* YPt2Zn3 (Immm, orthorhombic): DFT-r2SCAN unscreened free-carrier plasma energy ħω_p 4.11 eV, smallest principal Drude plasma energy ħω_p 3.37 eV, ħω of the lowest plasmon 13.01 eV, localized surface plasmon resonance quality factor −ε_1/ε_2 at 633 nm 0.53, fraction of incident sunlight absorbed by an opaque specimen 34 %, visible transmittance T_vis at a film thickness of 10 nm 31 %
* Mo4ZnGeC2 (P-6m2, hexagonal): DFT-r2SCAN unscreened free-carrier plasma energy ħω_p 4.49 eV, smallest principal Drude plasma energy ħω_p 1.79 eV, ħω of the lowest plasmon 22.46 eV, fraction of incident sunlight absorbed by an opaque specimen 42 %, visible transmittance T_vis at a film thickness of 10 nm 21 %, hyperbolic spectral bandwidth Δ(ħω) 0.15 eV
* YZrRh (Pnma): DFT-r2SCAN unscreened free-carrier plasma energy ħω_p 2.57 eV, smallest principal Drude plasma energy ħω_p 2.16 eV, ħω of the lowest plasmon 12.96 eV, fraction of incident sunlight absorbed by an opaque specimen 48 %, visible transmittance T_vis at a film thickness of 10 nm 30 %, hyperbolic spectral bandwidth Δ(ħω) 0.00 eV
* Sr2BiF8 (Immm): DFT-r2SCAN unscreened free-carrier plasma energy ħω_p 1.07 eV, smallest principal Drude plasma energy ħω_p 0.07 eV, ħω of the lowest plasmon 0.98 eV, interband absorption edge 2.87 eV, photon-energy span of the clear window above the plasmon 1.89 eV, fraction of incident sunlight absorbed by an opaque specimen 89 %
* Sr2Mg3Zn4Al (P-4m2, tetragonal): DFT-r2SCAN unscreened free-carrier plasma energy ħω_p 4.94 eV, smallest principal Drude plasma energy ħω_p 3.54 eV, ħω of the lowest plasmon 10.92 eV, localized surface plasmon resonance quality factor −ε_1/ε_2 at 633 nm 0.83, fraction of incident sunlight absorbed by an opaque specimen 29 %, visible transmittance T_vis at a film thickness of 10 nm 37 %
* ScMgInSn (Pmmm, orthorhombic): DFT-r2SCAN unscreened free-carrier plasma energy ħω_p 5.61 eV, smallest principal Drude plasma energy ħω_p 5.53 eV, ħω of the lowest plasmon 13.11 eV, localized surface plasmon resonance quality factor −ε_1/ε_2 at 633 nm 0.42, fraction of incident sunlight absorbed by an opaque specimen 36 %, visible transmittance T_vis at a film thickness of 10 nm 21 %
* CaRu2Si2 (Fddd): DFT-r2SCAN unscreened free-carrier plasma energy ħω_p 1.70 eV, smallest principal Drude plasma energy ħω_p 1.15 eV, ħω of the lowest plasmon 18.20 eV, fraction of incident sunlight absorbed by an opaque specimen 53 %, visible transmittance T_vis at a film thickness of 10 nm 34 %, hyperbolic spectral bandwidth Δ(ħω) 0.29 eV
* MgRhGe (P4/nmm, tetragonal): DFT-r2SCAN unscreened free-carrier plasma energy ħω_p 4.66 eV, smallest principal Drude plasma energy ħω_p 4.60 eV, ħω of the lowest plasmon 16.69 eV, fraction of incident sunlight absorbed by an opaque specimen 47 %, visible transmittance T_vis at a film thickness of 10 nm 28 %, hyperbolic spectral bandwidth Δ(ħω) 0.00 eV